Computed values

| formula | symmetry | case | method | remark | result |
|---|---|---|---|---|---|
| cobalt disilicide | Fm-3m | freestanding 3.1-nm-thick (100)-oriented thin film, conduction along [011] at 300 K, 23 layers of atoms, each face ending in silicon | RPBE on rescaled r2SCAN geometries | not checked against measurements | conductance per unit width in the ballistic limit (Fermi energy shifted by -0.2 eV) 35.2 G₀/nm; conductance per unit width in the ballistic limit (Fermi energy shifted by -0.1 eV) 32.7 G₀/nm; conductance per unit width in the ballistic limit (Fermi energy shifted by +0.1 eV) 29.3 G₀/nm; conductance per unit width in the ballistic limit (Fermi energy shifted by +0.2 eV) 26.3 G₀/nm |
| copper | Fm-3m | freestanding 0.62-nm-thick (111)-oriented thin film, 3 atomic planes, ordered array of 9 F adatoms per nm² on the upper surface, at 300 K, current flow in the [10-1] direction | RPBE on rescaled r2SCAN geometries | not checked against measurements | conductance per unit width in the ballistic limit (Fermi energy shifted by -0.2 eV) 5.93 G₀/nm; conductance per unit width in the ballistic limit (Fermi energy shifted by -0.1 eV) 6.03 G₀/nm; conductance per unit width in the ballistic limit (Fermi energy shifted by +0.1 eV) 6.02 G₀/nm; conductance per unit width in the ballistic limit (Fermi energy shifted by +0.2 eV) 6.22 G₀/nm |
| rhodium metal | Fm-3m | freestanding 0.66-nm-thick (111)-oriented thin film, 3 atomic planes, ordered array of 8 F adatoms per nm² on the upper surface, at 300 K, current flow in the [1-21] direction | RPBE on rescaled r2SCAN geometries | not checked against measurements | ballistic conductance divided by width (G_b/W) 13.8 G₀/nm; conductance per unit cross-section in the ballistic limit 1.60 ×10¹⁵ S/m²; ballistic conductance per area normalized to the bulk value 0.709; bulk-normalized conductivity (CRTA, same τ as bulk) 0.490; ballistic conductance relative to the clean film along the same crystal direction 0.809 |
| gold | Fm-3m | freestanding 1.19-nm-thick (111)-oriented thin film, 5-atomic-layer film with current flowing along [1-21] at 300 K | PBEsol on rescaled r2SCAN geometries | not checked against measurements | conductance per unit width in the ballistic limit (Fermi energy shifted by -0.2 eV) 12.9 G₀/nm; conductance per unit width in the ballistic limit (Fermi energy shifted by -0.1 eV) 13.0 G₀/nm; conductance per unit width in the ballistic limit (Fermi energy shifted by +0.1 eV) 13.4 G₀/nm; conductance per unit width in the ballistic limit (Fermi energy shifted by +0.2 eV) 13.6 G₀/nm |
| titanium disilicide | Fddd | freestanding 0.64-nm-thick (001)-oriented thin film, a shortest and c longest, 3 atomic planes, 5.1 ordered O adatoms per nm² on the top side, I ∥ [1-10] at 300 K | RPBE on rescaled r2SCAN geometries | not checked against measurements | ballistic conductance divided by width (G_b/W) 2.69 G₀/nm; conductance per unit cross-section in the ballistic limit 0.323 ×10¹⁵ S/m²; ballistic conductance per area normalized to the bulk value 0.526; bulk-normalized conductivity (CRTA, same τ as bulk) 0.202; ballistic conductance relative to the clean film along the same crystal direction 0.611 |
| titanium aluminide | P4/mmm | freestanding 0.69-nm-thick (111)-oriented thin film, slab of 3 atomic layers, T = 300 K, current in the [11-2] direction, Miller indices based on the 4-atom cell | RPBE on rescaled r2SCAN geometries | not checked against measurements; functionals differ widely on its moments | conductance per unit width in the ballistic limit (Fermi energy shifted by -0.2 eV) 4.79 G₀/nm; conductance per unit width in the ballistic limit (Fermi energy shifted by -0.1 eV) 4.66 G₀/nm; conductance per unit width in the ballistic limit (Fermi energy shifted by +0.1 eV) 5.02 G₀/nm; conductance per unit width in the ballistic limit (Fermi energy shifted by +0.2 eV) 6.01 G₀/nm |
| molybdenum phosphide | P-6m2 | freestanding 3.02-nm-thick (0001)-oriented thin film, conduction along [11-20] at 300 K, 19 layers of atoms, each face ending in phosphorus | PBEsol on rescaled r2SCAN geometries | not checked against measurements | conductance per unit width in the ballistic limit (Fermi energy shifted by -0.2 eV) 20.6 G₀/nm; conductance per unit width in the ballistic limit (Fermi energy shifted by -0.1 eV) 20.9 G₀/nm; conductance per unit width in the ballistic limit (Fermi energy shifted by +0.1 eV) 23.6 G₀/nm; conductance per unit width in the ballistic limit (Fermi energy shifted by +0.2 eV) 22.6 G₀/nm |
| ruthenium | P63/mmc | freestanding 1.22-nm-thick (11-20)-oriented thin film, 9-atomic-layer film with current flowing along [1-100] at 300 K | RPBE on rescaled r2SCAN geometries | not checked against measurements; functionals differ widely on its moments | ballistic conductance divided by width (G_b/W) 11.9 G₀/nm; conductance per unit cross-section in the ballistic limit 0.749 ×10¹⁵ S/m²; ballistic conductance per area normalized to the bulk value 0.542; bulk-normalized conductivity (CRTA, same τ as bulk) 0.222; majority-spin ballistic conductance fraction G_maj/(G_maj + G_min) 50 % |
| copper dialuminide | I4/mcm | freestanding 0.99-nm-thick (110)-oriented thin film, 9 atomic planes, both surfaces truncated at the Al plane 1.35 Å above the next Al plane, ordered array of 4.9 H adatoms per nm² on the upper surface, current in the [1-1-1] direction at 300 K | RPBE on rescaled r2SCAN geometries | not checked against measurements | ballistic conductance divided by width (G_b/W) 8.64 G₀/nm; conductance per unit cross-section in the ballistic limit 0.664 ×10¹⁵ S/m²; ballistic conductance per area normalized to the bulk value 0.683; bulk-normalized conductivity (CRTA, same τ as bulk) 0.433; ballistic conductance relative to the clean film along the same crystal direction 0.687 |
| iridium | Fm-3m | freestanding 0.27-nm-thick (110)-oriented thin film, 2-atomic-layer film with current flowing along [1-10] at 300 K | r²SCAN | not checked against measurements | conductance per unit width in the ballistic limit (Fermi energy shifted by -0.2 eV) 5.85 G₀/nm; conductance per unit width in the ballistic limit (Fermi energy shifted by -0.1 eV) 6.16 G₀/nm; conductance per unit width in the ballistic limit (Fermi energy shifted by +0.1 eV) 6.78 G₀/nm; conductance per unit width in the ballistic limit (Fermi energy shifted by +0.2 eV) 7.06 G₀/nm |
| scandium trialuminide | Pm-3m | freestanding 1.18-nm-thick (111)-oriented thin film, 5 atomic planes, ordered array of 3.5 N adatoms per nm² on the upper surface, at 300 K, current flow in the [1-21] direction | r²SCAN | not checked against measurements | conductance per unit width in the ballistic limit (Fermi energy shifted by -0.2 eV) 5.64 G₀/nm; conductance per unit width in the ballistic limit (Fermi energy shifted by -0.1 eV) 5.37 G₀/nm; conductance per unit width in the ballistic limit (Fermi energy shifted by +0.1 eV) 4.22 G₀/nm; conductance per unit width in the ballistic limit (Fermi energy shifted by +0.2 eV) 4.52 G₀/nm |
| niobium arsenide | I41md | freestanding 0.59-nm-thick (001)-oriented thin film, 4-atomic-layer asymmetric slab, ordered Cl adsorption on the Nb-terminated top side at 8.3 × 10¹⁴ atoms/cm², 300 K, conduction along the low-conductance in-plane <100> axis | PBEsol + non-self-consistent spin-orbit coupling on rescaled r2SCAN geometries | not checked against measurements | ballistic conductance divided by width (G_b/W) 2.16 G₀/nm; conductance per unit cross-section in the ballistic limit 0.287 ×10¹⁵ S/m²; ballistic conductance per area normalized to the bulk value 6.18; bulk-normalized conductivity (CRTA, same τ as bulk) 2.91 |
| cobalt | P63/mmc | freestanding 0.43-nm-thick (10-10)-oriented thin film, conduction along [0001] at 300 K, 4 layers of atoms, each face ending in Co and cut 0.71 Å above the layer beneath | GGA-PBEsol | not checked against measurements | ballistic conductance divided by width (G_b/W) 7.03 G₀/nm; conductance per unit cross-section in the ballistic limit 1.28 ×10¹⁵ S/m²; ballistic conductance per area normalized to the bulk value 0.925; bulk-normalized conductivity (CRTA, same τ as bulk) 0.855; majority-spin ballistic conductance fraction G_maj/(G_maj + G_min) 32 % |
| TaP | I41md | free-standing 0.66 nm thick (100) film, 4 atomic layers, 300 K, current along [010] | r²SCAN | not checked against measurements | conductance per unit width in the ballistic limit (Fermi energy shifted by -0.2 eV) 3.40 G₀/nm; conductance per unit width in the ballistic limit (Fermi energy shifted by -0.1 eV) 2.66 G₀/nm; conductance per unit width in the ballistic limit (Fermi energy shifted by +0.1 eV) 2.39 G₀/nm; conductance per unit width in the ballistic limit (Fermi energy shifted by +0.2 eV) 3.18 G₀/nm |
| nickel monoaluminide | Pm-3m | freestanding 3-nm-thick (100)-oriented thin film, conduction along [011] at 300 K, 21 layers of atoms, each face ending in aluminum | r²SCAN | not checked against measurements | conductance per unit width in the ballistic limit (Fermi energy shifted by -0.2 eV) 39.9 G₀/nm; conductance per unit width in the ballistic limit (Fermi energy shifted by -0.1 eV) 39.3 G₀/nm; conductance per unit width in the ballistic limit (Fermi energy shifted by +0.1 eV) 39.1 G₀/nm; conductance per unit width in the ballistic limit (Fermi energy shifted by +0.2 eV) 39.3 G₀/nm |
| TiN | Fm-3m | free-standing 0.37 nm thick (111) film, 3 atomic layers, both faces Ti-terminated, 300 K, current along [1-21] | PBEsol on rescaled r2SCAN geometries | not checked against measurements | ballistic conductance divided by width (G_b/W) 6.09 G₀/nm; conductance per unit cross-section in the ballistic limit 1.29 ×10¹⁵ S/m²; ballistic conductance per area normalized to the bulk value 1.00; bulk-normalized conductivity (CRTA, same τ as bulk) 0.340; relative contribution of the higher-conductance spin channel to the ballistic conductance 50 % |
| tungsten disilicide | I4/mmm | freestanding 1.19-nm-thick (101)-oriented thin film, 12 atomic layers thick, terminated on each side by Si 0.99 Å above the next W plane before relaxation, current in the [010] direction at 300 K | PBEsol + non-self-consistent spin-orbit coupling on rescaled r2SCAN geometries | not checked against measurements | ballistic conductance divided by width (G_b/W) 8.09 G₀/nm; conductance per unit cross-section in the ballistic limit 0.528 ×10¹⁵ S/m²; ballistic conductance per area normalized to the bulk value 4.03; bulk-normalized conductivity (CRTA, same τ as bulk) 2.24 |
| IrAl | Pm-3m | free-standing 0.64 nm thick (110) film, 3 atomic layers, with 7.9 O atoms/nm² adsorbed in an ordered layer on the top face, 300 K, current along [1-10] | PBEsol on rescaled r2SCAN geometries | not checked against measurements | conductance per unit width in the ballistic limit (Fermi energy shifted by -0.2 eV) 3.98 G₀/nm; conductance per unit width in the ballistic limit (Fermi energy shifted by -0.1 eV) 4.12 G₀/nm; conductance per unit width in the ballistic limit (Fermi energy shifted by +0.1 eV) 3.75 G₀/nm; conductance per unit width in the ballistic limit (Fermi energy shifted by +0.2 eV) 3.59 G₀/nm |
| trimolybdenum silicide | Pm-3n | freestanding 0.43-nm-thick (110)-oriented thin film, conduction along [1-10] at 300 K, 5 layers of atoms, each face ending in silicon | r²SCAN | not checked against measurements | ballistic conductance divided by width (G_b/W) 4.33 G₀/nm; conductance per unit cross-section in the ballistic limit 0.776 ×10¹⁵ S/m²; ballistic conductance per area normalized to the bulk value 0.994; bulk-normalized conductivity (CRTA, same τ as bulk) 0.702 |
| tungsten | Im-3m | freestanding 0.67-nm-thick (110)-oriented thin film, 3 atomic planes, ordered array of 7 H adatoms per nm² on the upper surface, at 300 K, current flow in the [001] direction | PBEsol on rescaled r2SCAN geometries | not checked against measurements | conductance per unit width in the ballistic limit (Fermi energy shifted by -0.2 eV) 11.6 G₀/nm; conductance per unit width in the ballistic limit (Fermi energy shifted by -0.1 eV) 10.6 G₀/nm; conductance per unit width in the ballistic limit (Fermi energy shifted by +0.1 eV) 9.67 G₀/nm; conductance per unit width in the ballistic limit (Fermi energy shifted by +0.2 eV) 10.3 G₀/nm |
| PtAl | P213 | free-standing 1.13 nm thick (111) film, 16 atomic layers, unlike faces with the top one Pt-terminated and cut 0.87 Å above the next Al layer, 300 K, current along [1-21] | RPBE on rescaled r2SCAN geometries | not checked against measurements | conductance per unit width in the ballistic limit (Fermi energy shifted by -0.2 eV) 3.42 G₀/nm; conductance per unit width in the ballistic limit (Fermi energy shifted by -0.1 eV) 3.61 G₀/nm; conductance per unit width in the ballistic limit (Fermi energy shifted by +0.1 eV) 3.81 G₀/nm; conductance per unit width in the ballistic limit (Fermi energy shifted by +0.2 eV) 3.33 G₀/nm |
| zirconium nitride | Fm-3m | freestanding 1.15-nm-thick (100)-oriented thin film, 5-atomic-layer film with current flowing along [001] at 300 K | RPBE on rescaled r2SCAN geometries | not checked against measurements | conductance per unit width in the ballistic limit (Fermi energy shifted by -0.2 eV) 13.5 G₀/nm; conductance per unit width in the ballistic limit (Fermi energy shifted by -0.1 eV) 14.1 G₀/nm; conductance per unit width in the ballistic limit (Fermi energy shifted by +0.1 eV) 14.2 G₀/nm; conductance per unit width in the ballistic limit (Fermi energy shifted by +0.2 eV) 14.1 G₀/nm |
| molybdenum disilicide | I4/mmm | freestanding 1.78-nm-thick (101)-oriented thin film, 18 atomic layers thick, terminated on each side by Si 0.99 Å above the next Mo plane before relaxation, current in the [1-1-1] direction at 300 K | r²SCAN | not checked against measurements | conductance per unit width in the ballistic limit (Fermi energy shifted by -0.2 eV) 7.49 G₀/nm; conductance per unit width in the ballistic limit (Fermi energy shifted by -0.1 eV) 6.75 G₀/nm; conductance per unit width in the ballistic limit (Fermi energy shifted by +0.1 eV) 6.71 G₀/nm; conductance per unit width in the ballistic limit (Fermi energy shifted by +0.2 eV) 5.74 G₀/nm |
| rhodium aluminide | Pm-3m | freestanding 2.32-nm-thick (110)-oriented thin film, 11-atomic-layer film with current flowing along [001] at 300 K | RPBE on rescaled r2SCAN geometries | not checked against measurements | ballistic conductance divided by width (G_b/W) 15.3 G₀/nm; conductance per unit cross-section in the ballistic limit 0.505 ×10¹⁵ S/m²; ballistic conductance per area normalized to the bulk value 1.05; bulk-normalized conductivity (CRTA, same τ as bulk) 0.878 |